Calculated properties

- Nb4 S1 Se3 (P6̄m2): HSE06 softest optical mode frequency at q = 0 (negative if unstable) 90.57 cm-1